DFT results

DFT (PBEsol) run on LuWF6 (space group Fm-3m) finished: mean density of states in a window of roughly ±0.2 eV centred on EF = 1.639 states/eV per atom, Hill shear modulus = 25.17 GPa, Hill-averaged Young's modulus = 69.59 GPa, C11 = 263.4 GPa, C12 = 15.90 GPa, C44 = 0.38 GPa
TPSS run on omega-phase Ti (remark: doubtful: the average over energy may be far from the value at the Fermi level itself, and can even change the other way) finished: mean density of states in a window of roughly ±0.2 eV centred on EF = 0.971 states/eV per atom
DFT (PBEsol) run on ZnCoRhTa (space group F-43m) finished: mean density of states in a window of roughly ±0.2 eV centred on EF = 0.729 states/eV per atom, mean Fermi velocity ⟨vF⟩ = 2.656 10⁵ m/s, spin polarization near the Fermi level = 21.21 %, largest local magnetic moment (spin contribution) = 0.501 μ_B, E_MAE (easy axis > 0) = 0.000 meV/atom, magnetocrystalline anisotropy energy density (positive for an easy axis) = 0.000 MJ/m³
DFT-LDA run on AlLa2O2 (space group I4/mmm) finished: mean density of states in a window of roughly ±0.2 eV centred on EF = 0.969 states/eV per atom
rSCAN run on GaCu2Mn (space group Fm-3m), started as Fm-3m finished: mean density of states in a window of roughly ±0.2 eV centred on EF = 0.301 states/eV per atom, mean Fermi velocity ⟨vF⟩ = 8.413 10⁵ m/s, spin polarization near the Fermi level = -9.94 %, largest local magnetic moment (spin contribution) = 3.843 μ_B
DFT-LDA run on CrZr6As2 (space group P-62m) finished: mean density of states in a window of roughly ±0.2 eV centred on EF = 0.885 states/eV per atom
DFT-LDA run on Pd4TiMg (space group Cmmm) finished: mean density of states in a window of roughly ±0.2 eV centred on EF = 0.589 states/eV per atom
rev-vdW-DF2 run on CrCu2Cl6 (space group R3) finished: mean density of states in a window of roughly ±0.2 eV centred on EF = 0.827 states/eV per atom, spin polarization near the Fermi level = 90.57 %, largest local magnetic moment (spin contribution) = 2.565 μ_B
r2SCAN meta-GGA run on ReB3 (space group R-3m), +3% biaxial strain in the (0001) plane finished: mean density of states in a window of roughly ±0.2 eV centred on EF = 0.350 states/eV per atom, mean in-plane stress σ∥ (positive = tensile) = 14.24 GPa
r2SCAN meta-GGA run on Co6VGe (space group P4/mmm), -1.5% biaxial strain in the (001) plane, other dimensions held (remark: doubtful) finished: mean density of states in a window of roughly ±0.2 eV centred on EF = 0.866 states/eV per atom, spin polarization near the Fermi level = -44.92 %, largest local magnetic moment (spin contribution) = 1.765 μ_B
r2SCAN meta-GGA run on SnPd5Re (space group P4/mmm) (remark: doubtful: the cells may be in different spin or electronic states, so their differences needn't come from the stated change) finished: mean density of states in a window of roughly ±0.2 eV centred on EF = 0.908 states/eV per atom
DFT-LDA run on PtPd2Ti3Ge2Si (space group Amm2) finished: mean density of states in a window of roughly ±0.2 eV centred on EF = 0.528 states/eV per atom